DFT results

TiCuGe [I4/mmm], (112) surface, slab: large / r2SCAN / adsorption energy of H by r2SCAN -0.44 eV
Li₃Au₅(111) [No. 65], slab: large / r2SCAN / adsorption energy of H by r2SCAN -0.03 eV / adsorption energy of S by r2SCAN -1.00 eV / adsorption energy of H less that of S by r2SCAN 0.97 eV